DFT results

Calculations on neutral Bi_Pd (11-fold site) in tetragonal Pd5BiAs in P4/mmm, no. 123 (supercell size: 28 atoms) with r2SCAN yield a largest shift of a host atom of 0.271 Å. Calculations on a neutral O vacancy (3-fold site) in KLa2TaO6 in R3 (30-atom cell) with r2SCAN (remark: doubtful: the cells may differ in a second way, such as a distortion that only some of them made, so their differences needn't come from the stated change) yield a largest shift of a host atom of 0.972 Å.